Simulation summary

Formula; Symmetry; System; Functional; Strain normal to the (001) plane [%]
MoWO6; P4/n; (001)-plane biaxial strain: +1.2%; DFT (PBEsol); -0.354
GaFe3Mn3Ge; P4mm; (001)-plane biaxial strain: +0.75%; DFT (PBE); -1.051
GeHf5N8; I-4; (001)-plane biaxial strain: +2%; DFT (PBE); -0.844
In3Ag; I4/mmm; (001)-plane biaxial strain: +2%; DFT (PBEsol); -1.524